DFT results

compound; method; remark; thermochemical threshold E_th(0 K) [eV]
reaction CoS(g) + e⁻ → Co⁺(g) + S⁻(g) + e⁻; CCSD(T)//ωB97X-D3(BJ); not checked against measurements; 9.19